{"formula": "CoNi2O3", "sg": "P-3m1", "xc": "PBEsol", "lattice constant a [Å]": 2.872, "cell parameter along the c axis [Å]": 7.378}
{"formula": "InGaAlAs3", "sg": "P3m1", "xc": "PBEsol", "lattice constant a [Å]": 4.114, "cell parameter along the c axis [Å]": 10.08}
{"formula": "MnFe3", "sg": "Pm-3m", "xc": "PBEsol", "remark": "doubtful", "lattice constant a [Å]": 3.416}
{"formula": "WMoO6", "sg": "P4cc", "case": "vanadium at the W position, 1/4 substitution", "xc": "PBEsol", "lattice constant a [Å]": 5.252, "cell parameter along the c axis [Å]": 7.970, "doped-site bond distance d_avg, averaged over the 5 nearest neighbours [Å]": 1.830, "per-atom volume change ΔV/V0 [%]": 2.005}
{"formula": "Co3Ni2Si10", "sg": "Immm", "xc": "PBE", "lattice constant a [Å]": 3.796, "length of lattice vector b [Å]": 5.381, "cell parameter along the c axis [Å]": 19.01, "ρ_calc [g/cm3]": 4.918, "mean nearest-neighbour (NN) spacing [Å]": 2.315, "average bond length from Co to its 8 closest atoms [Å]": 2.317}
{"formula": "HfVO4", "sg": "Cmmm", "xc": "PBE", "lattice constant a [Å]": 6.584, "length of lattice vector b [Å]": 6.665, "cell parameter along the c axis [Å]": 3.119}
{"formula": "InGa2N3", "sg": "P63mc", "case": "C at the N position (next to 4 Ga), 5.56% C-doped", "xc": "PBEsol", "lattice constant a [Å]": 3.294, "cell parameter along the c axis [Å]": 16.30, "doped-site bond distance d_avg, averaged over the 4 nearest neighbours [Å]": 1.983, "per-atom volume change ΔV/V0 [%]": 0.534}
{"formula": "cubic Cs2ZrI6", "xc": "r²SCAN", "lattice constant a [Å]": 11.82, "ρ_calc [g/cm3]": 4.497, "mean nearest-neighbour (NN) spacing [Å]": 3.165, "smallest interatomic separation [Å]": 2.874, "experimental value": "a = 11.613 Å (K2PtCl6 type)"}
{"formula": "Rb3As5O9", "sg": "P31m", "case": "Si at the As position (site 1 of 2), 1/10 substitution", "xc": "r²SCAN", "lattice constant a [Å]": 8.358, "cell parameter along the c axis [Å]": 5.701, "doped-site bond distance d_avg, averaged over the 3 nearest neighbours [Å]": 1.641, "per-atom volume change ΔV/V0 [%]": -2.564}
{"formula": "trigonal Ti2C", "sg": "R-3m", "xc": "PBEsol", "lattice constant a [Å]": 3.053, "cell parameter along the c axis [Å]": 14.31, "ρ_calc [g/cm3]": 4.646, "mean nearest-neighbour (NN) spacing [Å]": 2.095, "smallest interatomic separation [Å]": 2.095}
{"formula": "cubic double perovskite Ba2CaOsO6", "case": "N at the O position, 16.7% N-doped", "xc": "PBE", "lattice constant a [Å]": 8.476, "average distance from the impurity site to its closest neighbour [Å]": 1.752, "per-atom volume change ΔV/V0 [%]": 1.235}
{"formula": "SiO2", "sg": "C2", "case": "N at the O position (site 3 of 8), 6.25% N-doped", "xc": "PBE", "lattice constant a [Å]": 7.708, "length of lattice vector b [Å]": 12.09, "cell parameter along the c axis [Å]": 4.965, "doped-site bond distance d_avg, averaged over the 2 nearest neighbours [Å]": 1.702, "per-atom volume change ΔV/V0 [%]": 0.694}